First-principles data

WFeP in P2_1/m, monoclinic was studied in DFT-r2SCAN, where its spontaneous magnetization equals 0.023 T and its spin polarization at E_F equals 12 %.

Ir-193 Moessbauer spectrometry of IrZnGa2 in Cmcm, orthorhombic was studied in DFT-r2SCAN, where its Ir isomer shift δ (vs. Ir metal) equals -0.44 mm/s.

Within DFT-r2SCAN, Ru-99 Moessbauer spectrometry of Y2TiRuSi2 in P-4m2, tetragonal is found to have a Ru isomer shift δ (vs. Ru metal) of -0.25 mm/s, an eQV_zz(Ru) of 0.00 mm/s, a V_zz at the Ru nucleus of 0.026 ×10²¹ V/m² and a quadrupole asymmetry parameter for ruthenium of 0.00.

Li4Y5Tl4 in I4/m, tetragonal was studied in DFT-r2SCAN, where its heat of formation equals -0.38 eV/atom.